Calculated properties

GaP, substitutional zirconium on the gallium site, net spin 0 μB at charge +1 and 1 μB at charge 0 | HISS (remark: such values missed their lab check) | Franck–Condon relaxation energy in charge state +1 after a vertical transition from charge state 0 0.12 eV | mean number of phonons emitted (Huang–Rhys factor) on relaxing in charge state +1 from the charge 0 geometry 4.4 | effective phonon energy at charge +1, +1/0 configuration coordinate 25 meV | Franck–Condon relaxation energy in charge state 0 after a vertical transition from charge state +1 0.12 eV | mean number of phonons emitted (Huang–Rhys factor) on relaxing in charge state 0 from the charge +1 geometry 4.3 | effective phonon energy at charge 0, +1/0 configuration coordinate 25 meV